| compound | system | theory | remark | shortest lattice parameter of the pseudocubic cell [angstrom] | intermediate axis length of the pseudocubic unit cell [angstrom] | longest cell edge in the pseudocubic setting [angstrom] |
|---|---|---|---|---|---|---|
| tetragonal P42/nmc ZrO$_2$ co-doped with La on 6.25% of cation sites and F on 3.12% of anion sites | σ = 0, single SQS configuration, Zr$_{30}$La$_2$O$_{62}$F$_2$ | HSE06 | not checked against measurements | 5.116 | 5.131 | 5.240 |
| Ga-doped tetragonal (P42/nmc) Hf$_{0.5}$Zr$_{0.5}$O$_2$ with Ga on 6.25% of cation sites and compensating vacancies on 1.56% of O sites | lattice-matched to the polar phase's (111) plane under +1% biaxial strain, own minimum-energy orientation, cation disorder from a single Hf$_{15}$Zr$_{15}$Ga$_2$O$_{63}$ SQS | r²SCAN+rVV10 | not checked against measurements; the tetragonal cell is distorted, and is tetragonal only on average | 5.067 | 5.076 | 5.198 |
| monoclinic (P21/c) ZrO2 with La on 6.25% of the cation sites and Nb on 6.25% of the cation sites | stress-free, one quasi-random Zr28La2Nb2O64 cell | r²SCAN | not checked against measurements | 5.185 | 5.245 | 5.369 |
| monoclinic (P21/c) ZrO2 with La on 12.5% of the cation sites and Nb on 12.5% of the cation sites | stress-free, one quasi-random Zr24La4Nb4O64 cell | HSE06 | not checked against measurements | 5.207 | 5.226 | 5.426 |
| Y,Ta co-doped antipolar orthorhombic Pbca HfO$_2$ with 3.12% Y and 3.12% Ta on the cation sites | σ = 0, single SQS configuration, Hf$_{30}$YTaO$_{64}$ | r²SCAN | not checked against measurements | 5.012 | 5.068 | 5.233 |
| tetragonal (P42/nmc) ZrO2 with Y on 6.25% of the cation sites, Si on 3.12% of the cation sites and compensating vacancies on 1.56% of the O sites | stress-free, one quasi-random Zr29Y2SiO63 cell | r²SCAN+rVV10 | not checked against measurements | 5.094 | 5.115 | 5.192 |
| tetragonal (P42/nmc) ZrO2 with Lu on 3.12% of the cation sites and Ta on 3.12% of the cation sites | stress-free, one quasi-random Zr30LuTaO64 cell | PBEsol | not checked against measurements | 5.069 | 5.073 | 5.181 |
| tetragonal P42/nmc Hf$_{0.5}$Zr$_{0.5}$O$_2$ with Si substituting 6.25% of the cations | lattice-matched to the polar phase's (111) plane under -1% biaxial strain, own minimum-energy orientation, cation disorder from a single Hf$_{15}$Zr$_{15}$Si$_2$O$_{64}$ SQS | PBEsol | not checked against measurements; the tetragonal cell is distorted, and is tetragonal only on average | 5.053 | 5.076 | 5.205 |
| HfO$_2$ with the monoclinic P21/c structure, Sc acceptors on 6.25% of the cation sublattice, O-site vacancies (1.56%) providing charge compensation | lattice-matched to the polar phase's (111) plane under 0% biaxial strain, own minimum-energy orientation, cation disorder from a single Hf$_{30}$Sc$_2$O$_{63}$ SQS | r²SCAN | not checked against measurements | 5.059 | 5.173 | 5.396 |
| ZrO$_2$ + 3.12 at.% Ge (cation basis), orthorhombic Pbca, antipolar | σ = 0, single SQS configuration, Zr$_{31}$GeO$_{64}$ | r²SCAN | not checked against measurements | 5.040 | 5.089 | 5.254 |
| Hf$_{0.5}$Zr$_{0.5}$O$_2$ with the monoclinic P21/c structure, Ca acceptors on 6.25% of the cation sublattice, O-site vacancies (3.12%) providing charge compensation | lattice-matched to the polar phase's (001) plane under +2% biaxial strain, own minimum-energy orientation, cation disorder from a single Hf$_{15}$Zr$_{15}$Ca$_2$O$_{62}$ SQS | PBEsol | not checked against measurements | 5.140 | 5.150 | 5.354 |
| tetragonal (P42/nmc) Hf0.25Zr0.75O2 with Ge on 3.12% of the cation sites | stress-free, one quasi-random Zr24Hf7GeO64 cell | PBEsol | not checked against measurements | 5.060 | 5.060 | 5.171 |